Simulation summary

Formula  System  Method  Remark  Result
freestanding Hf₀.₅Zr₀.₅O₂ membrane with (111) faces and 10 cation layers, derived from the polar oIII polymorph (Pca2_1)  c-axis polarization, plane-by-plane Hf/Zr alternation, 1 extra F⁻ on the + surface and as many F in place of O on the − surface per 45 Å² cell  r²SCAN+rVV10  not checked against measurements  mean bond length of O bound to 4 cations (at the polarization's positive face) 2.18 Å; mean Bader charge of O bound to 4 cations (at the polarization's positive face) -1.35 e
a free-standing (0001) film of 6 cation layers cut from wurtzite (P63mc) ZnO  2×2 cell, with 3 × (OH⁻ added on the positive face and H⁺ added on the negative face) per 36 Å² cell  r²SCAN+rVV10  not checked against measurements  mean bond length of O bound to 4 cations (at the polarization's positive face) 2.01 Å; mean Bader charge of O bound to 4 cations (at the polarization's positive face) -1.21 e; mean bond length of OH bound to 3 cations (at the polarization's positive face) 2.16 Å; mean Bader charge of OH bound to 3 cations (at the polarization's positive face) -0.68 e